DFT results

| compound | space group | system | theory | remark | result |
|---|---|---|---|---|---|
| Ag3NbSe3Te | R3m | - | HSE | - | cell parameter a 9.077 Å; lattice constant c 10.60 Å; ρ_calc 5.146 g/cc; mean NN distance 2.547 Å; average bond length from Nb to its 10 closest atoms 2.900 Å |
| Mg2Ga | P63/mmc | In at the Mg position (InMg), substituted fraction x = 1/36 | r²SCAN | - | cell parameter a 3.185 Å; lattice constant c 14.01 Å; average nearest-neighbor distance at the 12-coordinate dopant site 3.111 Å; change in average atomic volume 1.135 % |
| Be2Zn3Se5 | R3m | - | HSE | - | cell parameter a 3.875 Å; lattice constant c 47.76 Å; ρ_calc 4.886 g/cc; mean NN distance 2.332 Å; minimum atomic pair distance r_min 2.215 Å |
| AuAl | Pnma | Ga at the Au position (GaAu), dopant: Ga, 25% | r²SCAN | doubtful: the cells may differ in a second way, such as a distortion that only some of them made, so their differences needn't come from the stated change | cell parameter a 6.482 Å; unit cell dimension b 3.457 Å; lattice constant c 6.204 Å; average nearest-neighbor distance at the 10-coordinate dopant site 2.845 Å; change in average atomic volume 0.307 % |
| Hg2Zn3S4Se | Cm | P at the S position (PS) (site 3 of 4), substituted fraction x = 1/20 | r²SCAN | - | cell parameter a 13.24 Å; unit cell dimension b 3.961 Å; lattice constant c 9.812 Å; average nearest-neighbor distance at the 4-coordinate dopant site 2.372 Å; change in average atomic volume -0.012 % |
| Sr2MnTe2F2 | P-4m2 | Bi at the Mn position (BiMn), substituted fraction x = 1/4 | r²SCAN | - | cell parameter a 4.289 Å; lattice constant c 9.707 Å; average nearest-neighbor distance at the 4-coordinate dopant site 3.020 Å; change in average atomic volume 3.723 % |
| CrAl3 | I4/mmm | - | r²SCAN | - | cell parameter a 3.819 Å; lattice constant c 8.056 Å |
| Y4SiSbTe2 | P2/m | P at the Te position (PTe) (site 2 of 2), dopant: P, 12.5% | r²SCAN | - | cell parameter a 7.457 Å; unit cell dimension b 4.292 Å; lattice constant c 7.486 Å; average nearest-neighbor distance at the 6-coordinate dopant site 2.996 Å; change in average atomic volume -1.424 % |